Relaxed structures from a DFT study of the etch step Cl(g) → Cl (on the site's own Si), with the surface's Si-Si parted (the first reaction of Cl• near the Si-Si chain bond of (*Si)(*SiH)2SiCl) on Si(110), with one H on each top Si atom

They can include metastable forms and reference structures, such as a clean host or a free molecule. Learned potentials proposed many of the starting structures, and made any amorphous part.

A slab (ClH23Si60), relaxed in r2SCAN+rVV10 with the first 24 atoms held:
84
Lattice="11.531 0 0 0 10.8715 0 0 0 27.5" pbc="T T F"
H 0 0.874 6
H 3.844 0.874 6
H 7.687 0.874 6
H 1.922 3.203 6
H 5.766 3.203 6
H 9.609 3.203 6
H 0 6.309 6
H 3.844 6.309 6
H 7.687 6.309 6
H 1.922 8.639 6
H 5.766 8.639 6
H 9.609 8.639 6
Si 0 0 7.214
Si 3.844 0 7.214
Si 7.687 0 7.214
Si 1.922 4.077 7.214
Si 5.766 4.077 7.214
Si 9.609 4.077 7.214
Si 0 5.436 7.214
Si 3.844 5.436 7.214
Si 7.687 5.436 7.214
Si 1.922 9.513 7.214
Si 5.766 9.513 7.214
Si 9.609 9.513 7.214
Si 0 1.361 9.127
Si 3.844 1.358 9.13
Si 7.687 1.358 9.13
Si 1.923 2.717 9.127
Si 5.765 2.717 9.129
Si 9.608 2.717 9.127
Si 0 6.795 9.128
Si 3.844 6.795 9.127
Si 7.686 6.795 9.127
Si 1.922 8.154 9.128
Si 5.765 8.155 9.13
Si 9.609 8.154 9.128
Si 0 0.006 11.046
Si 1.923 4.072 11.048
Si 9.607 4.072 11.048
Si 0 5.427 11.042
Si 3.844 5.433 11.044
Si 7.687 5.433 11.044
Si 1.92 9.517 11.043
Si 5.765 9.518 11.048
Si 9.611 9.517 11.043
Si 3.843 0.004 11.054
Si 7.687 0.004 11.054
Si 5.765 4.075 11.052
Si 0 1.358 12.972
Si 3.84 1.353 12.985
Si 7.691 1.354 12.984
Si 1.922 2.718 12.972
Si 5.765 2.71 12.977
Si 9.609 2.718 12.972
Si 0 6.782 12.958
Si 3.842 6.806 12.951
Si 7.688 6.806 12.951
Si 1.913 8.149 12.953
Si 9.618 8.149 12.953
Si 5.765 8.163 12.969
Si 5.766 4.136 14.849
Si 1.924 4.086 14.882
Si 9.607 4.086 14.882
Si 0 5.427 14.879
Si 3.83 5.451 14.867
Si 7.701 5.452 14.868
Si 1.914 9.5 14.867
Si 5.765 9.52 14.89
Si 9.615 9.5 14.867
Si 3.83 10.844 14.89
Si 7.7 10.845 14.889
Si 0 10.851 14.875
H 0 0.846 16.093
H 3.784 0.826 16.111
H 7.745 0.826 16.11
H 1.935 3.219 16.098
H 9.597 3.218 16.098
H 0 6.309 16.086
H 3.852 6.317 16.085
H 7.679 6.316 16.086
H 1.906 8.62 16.076
H 5.766 8.631 16.092
H 9.623 8.621 16.076
Cl 5.765 3.011 16.613

A slab (Cl2H23Si60, net moment 1 μB), relaxed in r2SCAN+rVV10 with the first 24 atoms held:
85
Lattice="11.531 0 0 0 10.8715 0 0 0 27.5" pbc="T T F"
H 0 0.874 6
H 3.844 0.874 6
H 7.687 0.874 6
H 1.922 3.203 6
H 5.766 3.203 6
H 9.609 3.203 6
H 0 6.309 6
H 3.844 6.309 6
H 7.687 6.309 6
H 1.922 8.639 6
H 5.766 8.639 6
H 9.609 8.639 6
Si 0 0 7.214
Si 3.844 0 7.214
Si 7.687 0 7.214
Si 1.922 4.077 7.214
Si 5.766 4.077 7.214
Si 9.609 4.077 7.214
Si 0 5.436 7.214
Si 3.844 5.436 7.214
Si 7.687 5.436 7.214
Si 1.922 9.513 7.214
Si 5.766 9.513 7.214
Si 9.609 9.513 7.214
Si 3.846 1.356 9.134
Si 7.687 1.355 9.132
Si 11.529 1.36 9.13
Si 1.924 2.71 9.115
Si 5.767 2.716 9.131
Si 9.606 2.716 9.128
Si 3.846 6.797 9.128
Si 7.686 6.793 9.129
Si 11.53 6.797 9.128
Si 1.922 8.155 9.129
Si 5.767 8.156 9.131
Si 9.607 8.154 9.128
Si 11.528 -0.001 11.047
Si 1.924 4.086 11.021
Si 9.607 4.071 11.049
Si 3.848 5.434 11.044
Si 7.687 5.433 11.049
Si 11.528 5.427 11.04
Si 1.92 9.517 11.047
Si 9.608 9.509 11.05
Si 3.846 0 11.057
Si 7.688 0.003 11.059
Si 5.766 4.073 11.054
Si 5.769 9.511 11.054
Si 1.92 2.666 12.863
Si 3.844 1.351 12.996
Si 7.69 1.362 12.986
Si 11.524 1.353 12.98
Si 5.76 2.715 12.982
Si 9.612 2.721 12.975
Si 0.012 6.767 12.964
Si 3.833 6.795 12.957
Si 7.689 6.798 12.962
Si 1.913 8.147 12.956
Si 9.624 8.138 12.961
Si 5.762 8.154 12.976
Si 5.758 4.127 14.864
Si 9.618 4.074 14.894
Si 7.703 5.433 14.873
Si 1.915 9.49 14.875
Si 5.769 9.523 14.891
Si 9.613 9.503 14.868
Si 0.003 10.846 14.885
Si 3.826 10.839 14.9
Si 7.701 10.851 14.884
Si 11.468 5.52 14.961
Si 3.904 5.557 14.953
H 1.952 3.056 15.614
Si 1.932 4.537 15.749
H 11.171 6.536 16.017
H 4.219 6.559 16.018
H 0.005 0.846 16.099
H 3.779 0.821 16.121
H 7.747 0.828 16.108
H 9.599 3.201 16.106
H 7.684 6.299 16.09
H 1.906 8.602 16.078
H 9.606 8.64 16.087
H 5.784 8.651 16.103
Cl 5.752 2.993 16.617
Cl 1.926 4.888 17.802

A slab (Cl2H23Si60, net moment 1 μB), relaxed in r2SCAN+rVV10 with the first 24 atoms held:
85
Lattice="11.531 0 0 0 10.8715 0 0 0 22.5" pbc="T T F"
H 0 0.874 6
H 3.844 0.874 6
H 7.687 0.874 6
H 1.922 3.203 6
H 5.766 3.203 6
H 9.609 3.203 6
H 0 6.309 6
H 3.844 6.309 6
H 7.687 6.309 6
H 1.922 8.639 6
H 5.766 8.639 6
H 9.609 8.639 6
Si 0 0 7.214
Si 3.844 0 7.214
Si 7.687 0 7.214
Si 1.922 4.077 7.214
Si 5.766 4.077 7.214
Si 9.609 4.077 7.214
Si 0 5.436 7.214
Si 3.844 5.436 7.214
Si 7.687 5.436 7.214
Si 1.922 9.513 7.214
Si 5.766 9.513 7.214
Si 9.609 9.513 7.214
Si 3.841 1.356 9.13
Si 7.689 1.356 9.129
Si 11.529 1.365 9.125
Si 1.923 2.719 9.125
Si 5.765 2.712 9.12
Si 9.605 2.722 9.132
Si 3.845 6.799 9.123
Si 7.688 6.792 9.141
Si 11.529 6.793 9.131
Si 1.919 8.153 9.127
Si 5.768 8.152 9.128
Si 9.61 8.153 9.128
Si 0.004 0.008 11.041
Si 1.924 4.086 11.036
Si 5.761 4.079 11.029
Si 3.845 5.443 11.04
Si 1.916 9.508 11.047
Si 5.771 9.51 11.046
Si 9.623 9.509 11.048
Si 3.846 10.861 11.046
Si 7.696 10.861 11.043
Si 9.602 4.081 11.055
Si 7.678 5.436 11.074
Si 11.526 5.434 11.052
Si 1.941 2.723 12.943
Si 5.78 2.695 12.922
Si 3.838 6.816 12.949
Si 3.842 1.349 12.965
Si 7.695 1.339 12.964
Si 0.011 1.377 12.952
Si 9.598 2.712 12.966
Si 7.656 6.814 12.991
Si 11.513 6.763 12.991
Si 1.895 8.141 12.962
Si 5.75 8.184 12.987
Si 9.608 8.155 12.973
Si 5.773 4.103 14.79
Si 0.013 0.017 14.855
Si 9.638 4.009 14.917
Si 1.983 4.062 14.862
Si 0.038 5.362 14.894
Si 3.867 5.462 14.857
Si 1.909 9.513 14.86
Si 9.629 9.547 14.868
Si 5.757 9.552 14.904
Si 3.819 10.865 14.881
Si 7.701 10.864 14.887
Si 8.106 5.793 15.09
H 9.155 6.798 15.462
H 3.742 0.849 16.098
H 0.023 0.884 16.073
H 7.762 0.855 16.099
H 9.622 3.126 16.12
H 2.017 3.184 16.07
H 0.043 6.223 16.114
H 3.867 6.304 16.088
H 1.897 8.65 16.08
H 5.74 8.677 16.11
H 9.676 8.755 16.13
Cl 5.77 2.903 16.488
Cl 6.983 6.108 16.845
